Crystal; Case; Theory; Net spin on all the Mg atoms [electrons]; Net spin on all the O atoms [electrons]; Net spin on all the Tc atoms [electrons]
rock-salt magnesium oxide; Tc_{Mg}, charge 0, spin 1/2, about D4h symmetry; PBEsol on HSE06 geometries; 0.02; 0.19; 0.79